BEEF-vdW run on orthorhombic NbNiTe5 [Cmcm, orthorhombic], sheet, number of layers: 2 (remark: doubtful) finished: electronic DOS in a window of about ±0.2 eV centered on the Fermi energy = 0.284 states/eV per atom
HISS run on Co4V2Si3Ge [Amm2] (remark: doubtful: it includes the strain energy of another functional's geometry) finished: ΔH_mix relative to Co2VSi2 (I4/mmm) and Co2VGe2 (I4/mmm) = -217.1 meV per atom
HSE06 run on orthorhombic magnesium orthovanadate [Cmce, orthorhombic], W_{V}, 1 out of 4 finished: unit-cell parameter a = 6.063 angstrom, length of lattice vector b = 11.51 angstrom, lattice constant c = 8.408 angstrom, average nearest-neighbor distance at the 4-coordinate dopant site = 1.778 angstrom, relative variation of the volume per atom = 2.611 %
HSE06 run on tetragonal MgLa2SiO6 [I4/m, tetragonal], (100) surface plane, film 8.0 angstroms in thickness finished: E_vac − E_CBM = 1.74 eV
r²SCAN+D4 run on trigonal Ba2SrAu6 [P-31m, trigonal], neutral O_{i}, 27-atom supercell, referenced to the pure elements finished: E_form = -2.26 eV
PBEsol run on tetragonal Hf4GeSi [I422, tetragonal] finished: electronic DOS in a window of about ±0.4 eV centered on the Fermi energy = 0.461 states/eV per atom
PBEsol run on monoclinic SrTlO2Br [P21/m, monoclinic], (010) surface plane, film 4.4 angstroms in thickness finished: ionization potential (IP) = 5.81 eV
HSE06 run on tetragonal La8Sn5P [I-4, tetragonal], Sb_{Sn} (site 1 of 2), 1 out of 10 finished: substitutional energy = -0.96 eV
PET-OMAD-S (machine-learned potential) run on tetragonal Ta2NbWC4 [P4mm, tetragonal] (remark: without LO-TO splitting) finished: highest Γ-point phonon frequency = 668 1/cm
PBEsol run on monoclinic Y3Rh8Ga [Cm, monoclinic], neutral V_{Y} (next to 3 Ga, 12 Rh and 1 Y), supercell of 36 atoms finished: average outward movement of the atoms coordinating the defect site = -0.217 angstrom, displacement d_max of the most displaced host atom = 1.107 angstrom
r2SCAN run on monoclinic InGa2Al2B3P8 [P2, monoclinic] finished: hole effective mass (harmonic mean over directions) = 0.275 mₑ, ΔH_mix relative to Ga3Al2B3P8 (P222) and In3Al2B3P8 (P222) = 5.101 meV per atom
PET-OMat-S (machine-learned potential) run on Au2Ag3 [C2/m], neutral Au vacancy, 30-atom cell, Ag-rich finished: E_form = 0.68 eV